Q: What does optB88-vdW//rev-vdW-DF2 give for the reaction ZrCpCl3* + SiI3* → ZrCpCl2* + SiClI3* on Si-terminated ZrSi2(021) (axes c < a < b) (remark: the same calculation in rev-vdW-DF2 missed its lab check; the saddle has no imaginary mode on a rigid slab; close to its periodic image, so may depend on the cell's size; a lower path, on which other bonds change too, may exist)?
A: The ETS − EIS, with the reactants adsorbed separately as the initial state is 1.03 eV.

Q: What does ωB97M-V//r2SCAN+rVV10 give for the reaction H2(g) + CH3* → H* + CH4(g) (exchange with a surface group; the molecule's H atom bonds to the surface group's C atom, and the rest of the molecule stays on the surface) at a surface In atom on otherwise clean InP(111)A-2×2 (next to an H-covered P atom, in-plane cell area 1.80 nm²) (remark: not checked against measurements)?
A: The activation energy from the adsorbed state is 1.53 eV, the apparent activation energy (TS relative to the separated reactants) is 1.44 eV, the backward barrier from the adsorbed products is 2.08 eV and the overall barrier height, largest energy difference between any state and a later, higher one, counting desorption is 1.53 eV.

Q: What does HSE06 on r2SCAN geometries give for a Ga atom (bonded to 4 O; 3.75 Å from the defect) (the lower in coupling of 2 such) at an O vacancy holding one H (charge -1; as H on metal; the missing O was bonded to 2 In and 1 Ga; nearest metals In at 2.0 Å, In at 2.1 Å, Ga at 2.1 Å, Zn at 2.7 Å and Zn at 3.2 Å) in amorphous multicomponent oxide with In, Ga and Zn cations in a mole ratio of 2:1:1 (remark: such values missed their lab check; a learned potential made the glass; it may ionize in a larger cell; metals trap two of the electrons, and in HSE06 such forms are almost never as stable as charge +1)?
A: The ⁷¹Ga quadrupole coupling C_Q (eQV_zz/h) is -5.2 MHz.

Task: estimate the LAK ΔSCF on r2SCAN geometries result for an O atom (neighbours Ga at 1.84 Å (which has 4 O), Zn at 1.91 Å (4 O), Zn at 1.96 Å (4 O); 3.57 Å from the defect) at an O vacancy holding one H (charge -1; as H on metal; the missing O was bonded to 2 Ga and 1 Zn; nearest metals Ga at 1.7 Å, Zn at 1.9 Å, Ga at 2.5 Å, Zn at 3.2 Å and Ga at 3.3 Å) in amorphous In-Ga-Zn oxide (In:Ga:Zn = 1:3:6) (remark: not checked against measurements; a learned potential made the glass; it may ionize in a larger cell; metals trap two of the electrons, and in HSE06 such forms are almost never as stable as charge +1; without the cell's charged background, about 0.2 eV higher per unit of positive charge).
Answer: O 1s core-level binding energy shift relative to the O average in the defect-free film -0.68 eV

Task: estimate the r2SCAN+rVV10 result for octafluorocyclobutane adsorbed on chlorinated monoclinic HfO2(-111), with 2.3 terminal Cl and 6.9 bridging Cl per nm² (molecular adsorption, coverage 0.76 nm⁻²).
Answer: net charge of the adsorbed species by Bader partitioning -0.03 e and adsorbate-induced shift of the vacuum level -0.07 eV

Task: estimate the r2SCAN+rVV10 result for the band of the bend of OH bonded to Ru and Si (one mode per cell) at the reacting site before the step O-Ru(C5H5)* + HCOOH → O-Ru(O2CH)* + CpH (earlier: RuCp2 binds at O-H and loses Cp as CpH) on α-cristobalite SiO2(101) with a single-silanol density of 4.9 nm⁻² (supercell cross-section 1.6 nm²).
Answer: participation of the named motion in the band 70 %

Q: What does HSE06 hybrid DFT give for the Zn-Sn pair (ZnGa–SnGa) in monoclinic Ga2O3 (most favourable atomic arrangement for each defect charge) (remark: the supercell may bias an open shell's anisotropy; its two charges lie on unlike sites or axes; not checked against measurements)?
A: The (+1/0) charge transition level above the VBM at -1.5% hydrostatic volume change is 0.556 eV, the (+1/0) charge transition level above the VBM at +1.5% hydrostatic volume change is 0.555 eV, the Fermi level above EV at which the stable charge state changes between +1 and 0, with -2% biaxial strain in the (001) plane is 0.571 eV, the Fermi level above EV at which the stable charge state changes between +1 and 0, at -1% strain under uniaxial stress along [100] is 0.571 eV and the Fermi level above EV at which the stable charge state changes between +1 and 0, at +1% strain under uniaxial stress along [100] is 0.537 eV.

Q: What does rev-vdW-DF2 give for CH3 adsorbed on the (111) surface of rhodium precovered with 1.3 hfac per nm² (1.57 nm² cell, hfac: hexafluoroacetylacetonate)?
A: The net charge of the adsorbed species by Bader analysis is -0.14 e, the adsorption-induced work function change is -0.15 eV and the wavenumber of the stiffest harmonic adsorbate mode is 2784 1/cm.

Q: What does ωB97M-V//ωB97X-D3(BJ) give for the gas-phase dissociative ionization e⁻ + AsMe2(tBu) → AsMe(tBu) + CH3⁺ + 2 e⁻ (remark: not checked against measurements)?
A: The minimum energy thermochemically required for the reaction at 0 K is 12.49 eV.

Task: estimate the RPBE ΔSCF on r2SCAN+rVV10 geometries result for a C atom (bonded to 3 H and C; C-C 1.52 Å) of intact adsorbed ZnEt2 on Ru(0001), with a quarter layer of O in hcp hollows (2×2) (coverage 0.57 per nm²) (remark: not checked against measurements; at best metastable, as a reacted form is lower).
Answer: ΔBE (C 1s, adsorbate-free surface WF added) vs. C bonded to 3 H and C in DEZn gas -1.40 eV

Task: estimate the r2SCAN meta-GGA result for a Na atom occupying an Al lattice site (NaAl) in NbAl3 in I4/mmm (most stable of the symmetry-inequivalent sites, chemical-potential limits from the pure elements or the onset of spontaneous vacancies, other compounds neglected) (remark: not checked against measurements).
Answer: solution energy of Na under Nb-rich conditions, relative to bulk Na 2.03 eV and solution energy of Na under Al-rich conditions, relative to bulk Na 2.67 eV

Task: estimate the HSE06 on r2SCAN+rVV10 geometries result for an antiparallel bilayer of GaSe-type AlSe on ZrS2 in AbC BaaB stacking (sites lettered from the bottom, anions in capitals, strained to a common lattice) (remark: not checked against measurements).
Answer: VBM relative to the vacuum level above (at 0.28 of the way from Γ to K) -6.348 eV, contribution of layer 1 from the bottom to the valence band maximum 8 %, contribution of layer 2 from the bottom to the valence band maximum 92 %, energy of the conduction band bottom at M with the top-side vacuum level set to zero -5.047 eV, fraction of the CBM state localized on layer 1 from the bottom 100 % and fraction of the CBM state localized on layer 2 from the bottom 0.00 %

Task: estimate the r2SCAN with semicore states result for a Ga atom (bonded to 5 O at 1.90 to 2.03 Å) in amorphous multicomponent oxide with In, Ga and Zn cations in a mole ratio of 1:2:1 (undefected host, quenched structure no. 8) (remark: such values missed their lab check; a learned potential made the glass).
Answer: ⁷¹Ga quadrupole coupling C_Q (eQV_zz/h) 5.7 MHz

Q: What does r2SCAN on r2SCAN+rVV10 geometries give for V_O at the 180° domain wall parallel to (010) in the polar orthorhombic Pca2₁ phase of Hf0.5Zr0.5O2 (with the tetragonal pattern kept and the polar layers in register, cations ordered in planes that alternate along c, at -2% biaxial strain across the polar axis, charge 0, defect at (0.25, 0.75, 0.25) of the non-polar parent's cell, 3-fold O site, one defect per 53 Å² of wall) (remark: not checked against measurements)?
A: The energy of attraction between the defect and the domain wall (negative if they repel) is 0.149 eV and the magnitude of the energy change of the defect from one domain to the other is 0.036 eV.

Q: What does rev-vdW-DF2 give for MoO(OH)Br2 adsorbed on Mo/Si-terminated tetragonal MoSi2(110)?
A: The net charge of the adsorbed species by Bader analysis is -1.23 e, the work function shift on adsorption at 1 adsorbate per 1.25 nm² is 0.15 eV and the wavenumber of the stiffest harmonic adsorbate mode is 3674 1/cm.

Q: What does ωB97X-D3(BJ) give for gaseous Ti(CH3O)(CH3)Cl2?
A: The permanent electric dipole moment (μ) is 3.55 D.

Q: What does r2SCAN meta-GGA give for the (111) surface of SrTiO3 in Pm-3m (cubic perovskite structure, 15.8 Å slab, with a stepped cut in a cell of 5.52 × 9.57 Å, for the O atom 0.53 Å below the outermost atom) (remark: in r2SCAN the structure is unstable, or nearly so, even before it's strained; may depend on the slab's thickness)?
A: The Bader effective charge Q is -1.29 e and the closest O-Ti contact is 1.807 Å.

Task: estimate the r2SCAN meta-GGA result for an O atom (of a hydroxyl; neighbours Zn at 2.00 Å (which has 5 O), In at 2.26 Å (4 O); H at 0.965 Å; 0.97 Å from the defect) at interstitial H (charge -1; as a hydroxyl; nearest metals Ga at 2.4 Å, Zn at 2.4 Å, In at 2.7 Å, Ga at 3.0 Å and Ga at 3.0 Å) in amorphous multicomponent oxide with In, Ga and Zn cations in a mole ratio of 1:3:2 (remark: such values missed their lab check; a learned potential made the glass; metals trap two of the electrons, and in HSE06 such forms are almost never as stable as charge +1).
Answer: ¹⁷O quadrupole coupling constant (C_Q) -7.07 MHz and asymmetry ηQ of the quadrupole coupling tensor 0.32

Task: estimate the binary-encounter-Bethe (BEB) theory on G0W0 levels//ωB97X-D3(BJ) result for gaseous GeF2Br2 (name: dibromodifluorogermane) (remark: not checked against measurements).
Answer: electron energy at the ionization cross section maximum 77 eV

Q: What does r2SCAN on HSE06 geometries give for the Mn-Au pair (Mn_i–Au_Si) in diamond cubic Si in Fd-3m (charge +1, spin 3/2, about C3v symmetry, nucleus: Si with 3 Si at 2.35 to 2.37 Å, 1 Au at 2.50 Å and 1 Mn at 2.72 Å, 2.72 Å from the atom with the most spin, mean of 3 alike) (remark: may be spin-contaminated; sensitive to the k-mesh; the isotropic part lacks core polarization)?
A: The isotropic ²⁹Si hyperfine parameter A_iso is 23.8 MHz and the anisotropic ²⁹Si hyperfine constant b (A∥ = a + 2b) is 7.10 MHz.

Task: estimate the r2SCAN meta-GGA result for amorphous Ta4N with one added K atom (largest-void insertion with ionic relaxation, mean of the per-site values) (remark: not checked against measurements; a learned potential made the glass).
Answer: incorporation energy with respect to bulk K 4.57 eV

Task: estimate the HSE06 hybrid DFT result for the F-Ag pair (FO–AgZn) in B4 ZnO (charge +1, spin 1/2, about Cs symmetry, nucleus: O with 4 Zn at 1.94 to 2.04 Å, 3.04 Å from the atom with the most spin).
Answer: ¹⁷O Fermi contact term -9.44 MHz, axial component of the ¹⁷O hyperfine tensor, (A∥ − A_iso)/2 -2.31 MHz, ¹⁷O quadrupole coupling constant -0.38 MHz, asymmetry of the EFG tensor 0.42, Voronoi spin population of the atom 0.015 electrons and s-projected spin magnetization within the atom's PAW sphere 0.001 electrons

Task: estimate the r2SCAN meta-GGA result for interstitial O near the interface of HfO2/SiO2 on Si0.75Ge0.25(001) strained to Si (0.9 Å into the amorphous SiO2 from interface 1, the upper (001) face of Si0.75Ge0.25 against SiO2, bonded to 2 Si at charge 0, bonded to 2 Si at charge -2) (remark: one site in one model; its rebonding leaves an atom further out short of a bond; the defect moves or rebonds away from this site; not converged with the cell's size; its depth differs with its charge; the same calculation in HSE06 missed its lab check).
Answer: effective U for charge state -1 -2.15 eV

Q: What does LC-ωPBE-D3(BJ)/SMD//B3LYP-D4 give for the aqueous-phase hydrolysis of the Si-C linkage by H3O⁺ in the Si(OH)3-CH3 cluster representing a low-κ organosilicate dielectric (1 M etchant, +4 explicit H2O, dissociative route) (remark: this method missed its lab check; no saddle was found, so a constrained structure stands in for it; probably too high, as the hydronium must stay beside the bond)?
A: The Gibbs free energy of the third transition state (Si–O bond formation with 2 H transfers) relative to the separated reactants at 25 °C is 152.4 kJ mol⁻¹.

Task: estimate the HSE06 hybrid DFT result for the Zr-C pair (ZrAl–CAl) in alpha-Al2O3 (charge +1, spin 1/2, about C3 symmetry, nucleus: Al with 6 O at 1.82 to 2.14 Å, 3.19 Å from the atom with the most spin, mean of 3 alike) (remark: this charge is never the stable one).
Answer: quadrupole coupling constant CQ(²⁷Al) 5.28 MHz, asymmetry of the EFG tensor 0.20, Voronoi spin population of the atom 0.006 electrons, s-projected spin magnetization within the atom's PAW sphere 0.001 electrons, p-orbital spin population in the atom's PAW sphere 0.002 electrons and d-orbital spin population in the atom's PAW sphere 0.001 electrons

Task: estimate the r2SCAN+rVV10//rev-vdW-DF2 result for a SiHI2 adsorbate on Si-terminated NbSi2(10-12) bearing 5.2 I atoms nm⁻² (cell cross-section 1.53 nm^2) (remark: the same calculation in rev-vdW-DF2 missed its lab check on clean surfaces; the surface itself rearranges; an adsorbed state may be short-lived).
Answer: ΔE_ads relative to the clean surface (positive = weaker adsorption) 0.62 eV

Q: What does RPBE//rev-vdW-DF2 give for the reaction HCOOH* → HCOO* + H* on Ir(111) precovered with 2.9 PF3 per nm² (1.03 nm² cell)?
A: The reaction barrier measured from the adsorbed reactant is 0.48 eV, the reverse activation barrier from the separately adsorbed products is 0.80 eV and the change in transition-state energy from the clean surface, with both energies relative to the gas is 0.13 eV.

Task: estimate the RPBE result for vacancy-mediated Ni diffusion on the Ti sublattice in α-Ti (path: the lowest for long-range travel within one plane) (remark: a rival form or path lies close; the same calculation in PBEsol missed its lab check).
Answer: lowest eigenvalue of the saddle-point elastic dipole tensor relative to the orientation-averaged ground state (positive for lattice expansion) 0.4 eV, middle eigenvalue of ΔP = P_saddle − ⟨P_ground state⟩, with ⟨ ⟩ the average over orientations (positive for lattice expansion) 1.2 eV and max. principal value of the migration dipole tensor, transition state minus orientational average of the ground state (> 0 for expansion) 4.5 eV

Q: What does HSE06 hybrid DFT give for the vacancy-Ga pair (VO–GaTi) in rutile TiO2 (charge 0, spin 1/2, about C1 symmetry, nucleus: Ti with 6 O at 2.00 to 2.02 Å, with the most spin) (remark: the defect's images may have set the spin's place)?
A: The Voronoi spin population of the atom is 0.675 electrons, the s-projected spin magnetization within the atom's PAW sphere is 0.006 electrons, the p-orbital spin population in the atom's PAW sphere is 0.006 electrons and the d-orbital spin population in the atom's PAW sphere is 0.659 electrons.

Q: What does r2SCAN + transition-state theory give for H interstitial in amorphous In-Sn-O (In:Sn = 9:1) (mean over samples) (remark: a learned potential made the glass; the activation energy is too high, to judge by measurements on In-Ga-Zn oxides)?
A: The log10 of the defect diffusion coefficient in cm²/s for charge state +1 at 100 °C is -17.8, the log10 of the defect diffusion coefficient in cm²/s for charge state +1 at 200 °C is -14.5, the log10 of the defect diffusion coefficient in cm²/s for charge state +1 at 300 °C is -12.3 and the log10 of the defect diffusion coefficient in cm²/s for charge state +1 at 400 °C is -10.8.

Q: What does r2SCAN + T-matrix and Boltzmann transport give for a Fe atom occupying a C lattice site (FeC) in 4H-SiC (4H polytype, quasi-cubic (k) C site, charge state +1, 1 unpaired electron, Fe relaxed off-site into an interstitial-beside-vacancy configuration, no free-carrier scattering, 1×10²⁰ cm⁻³, direction-averaged) (remark: this method missed its lab check on dopants that give free carriers; leaves out scattering by the defect's spin or reorientation; may not be converged in the phonon mesh)?
A: The LTC at 300 K with the defect modelled solely by its mass difference ΔM is 237 W/m-K.

Q: What does HSE06 on r2SCAN geometries give for an In atom (bonded to 5 O and 1 H; to 5 O without the defect; 2.06 Å from the defect) at interstitial H (charge -1; as H on metal; nearest metals In at 2.0 Å, In at 2.1 Å, In at 2.8 Å, In at 3.0 Å and Zn at 3.0 Å) in amorphous InZnO_x (In/Zn = 2/1) (remark: such values missed their lab check, which had only other elements; a learned potential made the glass; usually not the lowest form at this charge; includes a lasting rearrangement of the glass)?
A: The indium-115 quadrupolar coupling C_Q is 153 MHz.